DFT results

* SnBi4S7 (Cm): GLLB-SC harmonic mean of the directional hole effective masses 0.543 m0